Relaxed structures from a DFT study of Cl on O's site next to Si on Al's site in Al2O3 (R-3c)

They can include metastable forms, forms that only their symmetry keeps from distorting, and reference structures, such as a clean host or a free molecule. Many lattices were held, and may come from another functional. Learned potentials proposed many of the starting structures, and made any amorphous part.

A supercell with the defect (31 Al, 1 Cl, 47 O and 1 Si atoms), relaxed in r2SCAN:
80
Lattice="4.7596 8.2438 0 9.5191 0 0 4.7596 -2.7479 -8.6642" pbc="T T T"
Al 14.218 0.042 -8.433
Al 11.872 4.085 -8.428
Al 16.67 4.136 -8.445
O 12.599 -0.103 -7.585
O 10.255 1.453 -7.579
O 14.995 1.496 -7.574
O 8.054 2.747 -7.59
O 12.815 2.743 -7.581
O 10.225 3.985 -7.576
O 14.997 4.023 -7.597
O 17.364 5.628 -7.586
O 10.416 -1.372 -7.531
O 5.609 -1.346 -7.527
O 7.836 -0.08 -7.501
O 12.545 5.591 -7.539
Si 9.503 0.01 -7.032
Al 11.962 1.385 -6.677
Al 7.085 1.452 -6.674
Al 14.227 5.421 -6.683
Al 9.484 5.476 -6.74
Al 14.274 2.753 -6.262
Al 7.076 -1.416 -6.158
Al 11.954 -1.398 -6.228
Al 9.504 2.815 -6.231
O 4.072 -1.489 -5.413
O 6.415 0.124 -5.403
O 13.405 1.4 -5.416
O 11.166 2.617 -5.417
O 6.36 2.679 -5.412
O 13.542 4.178 -5.415
O 8.76 4.274 -5.427
O 10.94 5.438 -5.413
O 15.723 5.508 -5.425
O 8.666 -1.664 -5.329
O 11.404 0.091 -5.308
O 8.499 1.586 -5.322
Al 9.539 0.023 -4.698
Al 4.772 0.025 -4.601
Al 7.127 4.139 -4.575
Al 11.907 4.09 -4.557
Al 9.528 5.47 -4.101
Al 14.265 5.503 -4.071
Al 7.144 1.409 -4.04
Al 11.945 1.357 -4.04
O 8.077 0.002 -3.272
O 5.498 1.253 -3.258
O 10.269 1.258 -3.254
O 7.895 2.91 -3.261
O 5.722 4.181 -3.294
O 7.891 5.406 -3.252
O 12.608 5.36 -3.269
O 10.318 6.931 -3.292
O 15.01 6.989 -3.267
O 3.359 -0.039 -3.229
O 12.652 2.844 -3.247
O 10.444 4.097 -3.246
Al 9.523 2.734 -2.414
Al 4.859 2.893 -2.394
Al 11.97 6.838 -2.419
Al 7.127 6.864 -2.41
Al 4.86 -0.203 -2.05
Al 9.506 -0.003 -1.975
Al 7.195 4.145 -1.932
Al 11.903 4.111 -1.922
O 6.327 2.765 -1.225
O 4.018 4.094 -1.222
O 1.608 -0.135 -1.068
O 6.438 -0.128 -1.103
O 8.796 1.487 -1.089
O 8.818 4.025 -1.076
O 6.415 5.603 -1.08
O 11.169 5.611 -1.087
O 8.6 6.831 -1.094
O 13.367 6.868 -1.095
O 10.956 2.743 -1.048
Cl 4.071 1.438 -0.944
Al 7.091 1.444 -0.3
Al 4.73 5.413 -0.287
Al 9.534 5.501 -0.237
Al 2.128 1.33 -0.124

A supercell with the defect (31 Al, 1 Cl, 47 O and 1 Si atoms), relaxed in HSE06:
80
Lattice="4.7596 8.2438 0 9.5191 0 0 4.7596 -2.7479 -8.6642" pbc="T T T"
Al 14.219 0.043 -8.433
Al 11.871 4.083 -8.427
Al 16.67 4.138 -8.444
O 12.6 -0.103 -7.587
O 10.25 1.447 -7.572
O 14.997 1.497 -7.575
O 8.054 2.748 -7.592
O 12.815 2.741 -7.581
O 10.224 3.983 -7.577
O 14.996 4.023 -7.598
O 17.364 5.629 -7.586
O 10.412 -1.365 -7.525
O 5.61 -1.346 -7.529
O 7.844 -0.081 -7.494
O 12.543 5.59 -7.541
Si 9.503 0.009 -7.02
Al 11.963 1.383 -6.676
Al 7.086 1.453 -6.674
Al 14.225 5.421 -6.684
Al 9.484 5.475 -6.741
Al 14.274 2.753 -6.262
Al 7.076 -1.416 -6.156
Al 11.955 -1.399 -6.226
Al 9.504 2.814 -6.23
O 4.073 -1.489 -5.413
O 6.415 0.124 -5.403
O 13.407 1.401 -5.416
O 11.167 2.617 -5.417
O 6.36 2.679 -5.414
O 13.542 4.176 -5.417
O 8.76 4.275 -5.427
O 10.939 5.438 -5.413
O 15.723 5.507 -5.426
O 8.665 -1.668 -5.333
O 11.41 0.092 -5.309
O 8.496 1.589 -5.324
Al 9.541 0.024 -4.692
Al 4.772 0.026 -4.602
Al 7.127 4.139 -4.578
Al 11.908 4.09 -4.559
Al 9.529 5.47 -4.1
Al 14.264 5.503 -4.071
Al 7.144 1.409 -4.04
Al 11.946 1.357 -4.039
O 8.077 0.003 -3.272
O 5.498 1.253 -3.259
O 10.269 1.258 -3.255
O 7.896 2.911 -3.263
O 5.722 4.182 -3.297
O 7.891 5.406 -3.252
O 12.607 5.36 -3.271
O 10.318 6.931 -3.291
O 15.01 6.99 -3.268
O 3.359 -0.039 -3.228
O 12.652 2.844 -3.247
O 10.445 4.097 -3.247
Al 9.524 2.734 -2.416
Al 4.859 2.895 -2.398
Al 11.97 6.837 -2.42
Al 7.127 6.864 -2.412
Al 4.86 -0.205 -2.05
Al 9.505 -0.004 -1.974
Al 7.197 4.145 -1.932
Al 11.903 4.111 -1.922
O 6.327 2.765 -1.229
O 4.018 4.095 -1.225
O 1.607 -0.137 -1.07
O 6.438 -0.126 -1.101
O 8.797 1.488 -1.09
O 8.82 4.024 -1.077
O 6.414 5.602 -1.079
O 11.169 5.613 -1.088
O 8.599 6.83 -1.094
O 13.366 6.869 -1.097
O 10.957 2.742 -1.048
Cl 4.075 1.441 -0.94
Al 7.092 1.447 -0.304
Al 4.728 5.412 -0.289
Al 9.535 5.501 -0.239
Al 2.126 1.325 -0.126

A supercell with the defect (31 Al, 1 Cl, 47 O and 1 Si atoms), relaxed in PBEsol:
80
Lattice="4.7596 8.2438 0 9.5191 0 0 4.7596 -2.7479 -8.6642" pbc="T T T"
Al 14.215 0.041 -8.429
Al 11.875 4.09 -8.427
Al 16.673 4.133 -8.442
O 12.596 -0.105 -7.582
O 10.266 1.463 -7.595
O 14.993 1.496 -7.573
O 8.058 2.743 -7.588
O 12.818 2.745 -7.58
O 10.226 3.985 -7.58
O 15 4.02 -7.595
O 17.365 5.627 -7.588
O 10.426 -1.385 -7.543
O 5.606 -1.344 -7.524
O 7.819 -0.083 -7.519
O 12.547 5.595 -7.536
Si 9.503 0.011 -7.039
Al 7.086 1.448 -6.678
Al 11.958 1.385 -6.681
Al 14.23 5.425 -6.689
Al 9.485 5.473 -6.744
Al 14.274 2.754 -6.26
Al 7.075 -1.412 -6.159
Al 11.952 -1.4 -6.228
Al 9.508 2.809 -6.234
O 4.07 -1.492 -5.412
O 6.417 0.128 -5.401
O 13.399 1.399 -5.413
O 11.167 2.614 -5.415
O 6.363 2.673 -5.409
O 13.545 4.184 -5.412
O 8.761 4.272 -5.429
O 10.94 5.437 -5.416
O 15.721 5.507 -5.424
O 8.672 -1.65 -5.327
O 11.391 0.088 -5.305
O 8.506 1.575 -5.319
Al 9.536 0.023 -4.687
Al 4.769 0.022 -4.601
Al 7.13 4.139 -4.577
Al 11.907 4.092 -4.559
Al 9.528 5.469 -4.1
Al 14.266 5.502 -4.068
Al 7.139 1.408 -4.035
Al 11.943 1.359 -4.036
O 8.076 0.004 -3.269
O 5.49 1.253 -3.254
O 10.267 1.257 -3.252
O 7.896 2.912 -3.263
O 5.726 4.181 -3.292
O 7.89 5.406 -3.253
O 12.607 5.359 -3.27
O 10.319 6.934 -3.297
O 15.007 6.992 -3.265
O 3.356 -0.037 -3.226
O 12.653 2.846 -3.243
O 10.446 4.098 -3.247
Al 9.523 2.735 -2.414
Al 4.857 2.888 -2.398
Al 11.969 6.839 -2.419
Al 7.126 6.865 -2.412
Al 4.859 -0.2 -2.046
Al 9.506 -0.002 -1.968
Al 7.193 4.146 -1.93
Al 11.904 4.11 -1.919
O 6.322 2.763 -1.221
O 4.02 4.086 -1.216
O 1.612 -0.134 -1.068
O 6.441 -0.131 -1.104
O 8.796 1.488 -1.085
O 10.952 2.745 -1.052
O 8.818 4.024 -1.077
O 6.416 5.608 -1.084
O 11.17 5.613 -1.088
O 8.598 6.834 -1.092
O 13.369 6.867 -1.092
Cl 4.085 1.444 -0.928
Al 7.089 1.44 -0.301
Al 4.734 5.414 -0.291
Al 9.534 5.501 -0.239
Al 2.13 1.336 -0.126

A supercell with the defect (31 Al, 1 Cl, 47 O and 1 Si atoms), relaxed in RPBE:
80
Lattice="4.7596 8.2438 0 9.5191 0 0 4.7596 -2.7479 -8.6642" pbc="T T T"
Al 14.215 0.041 -8.43
Al 11.875 4.089 -8.427
Al 16.673 4.134 -8.442
O 12.598 -0.102 -7.582
O 10.269 1.457 -7.601
O 14.996 1.493 -7.573
O 8.055 2.744 -7.588
O 12.813 2.745 -7.58
O 10.228 3.988 -7.58
O 15.002 4.025 -7.596
O 17.368 5.624 -7.589
O 10.42 -1.384 -7.547
O 5.604 -1.343 -7.525
O 7.824 -0.076 -7.526
O 12.549 5.591 -7.536
Si 9.503 0.012 -7.041
Al 7.087 1.448 -6.677
Al 11.957 1.384 -6.681
Al 14.23 5.426 -6.688
Al 9.486 5.473 -6.744
Al 14.274 2.754 -6.26
Al 7.075 -1.412 -6.16
Al 11.952 -1.4 -6.229
Al 9.508 2.81 -6.235
O 4.069 -1.488 -5.412
O 6.416 0.125 -5.402
O 13.403 1.399 -5.413
O 11.165 2.617 -5.416
O 6.362 2.677 -5.409
O 13.542 4.181 -5.412
O 8.759 4.269 -5.429
O 10.944 5.436 -5.416
O 15.725 5.508 -5.425
O 8.669 -1.646 -5.325
O 11.39 0.084 -5.304
O 8.51 1.577 -5.316
Al 9.536 0.023 -4.698
Al 4.769 0.023 -4.602
Al 7.129 4.139 -4.576
Al 11.907 4.09 -4.558
Al 9.528 5.469 -4.1
Al 14.266 5.503 -4.066
Al 7.14 1.409 -4.034
Al 11.943 1.358 -4.035
O 8.072 0.004 -3.27
O 5.492 1.258 -3.254
O 10.269 1.261 -3.252
O 7.896 2.908 -3.26
O 5.721 4.18 -3.291
O 7.892 5.41 -3.253
O 12.61 5.361 -3.267
O 10.322 6.931 -3.297
O 15.01 6.988 -3.266
O 3.353 -0.037 -3.226
O 12.655 2.841 -3.243
O 10.442 4.098 -3.247
Al 9.524 2.734 -2.414
Al 4.856 2.888 -2.393
Al 11.97 6.839 -2.418
Al 7.125 6.865 -2.412
Al 4.859 -0.201 -2.047
Al 9.506 -0.002 -1.972
Al 7.192 4.145 -1.928
Al 11.904 4.11 -1.917
O 6.321 2.766 -1.214
O 4.017 4.084 -1.209
O 1.609 -0.131 -1.069
O 6.439 -0.126 -1.103
O 8.794 1.484 -1.085
O 10.957 2.745 -1.053
O 8.816 4.028 -1.076
O 6.414 5.604 -1.083
O 11.168 5.609 -1.087
O 8.601 6.834 -1.091
O 13.373 6.868 -1.093
Cl 4.079 1.439 -0.933
Al 7.089 1.441 -0.301
Al 4.733 5.413 -0.291
Al 9.535 5.501 -0.238
Al 2.13 1.336 -0.127
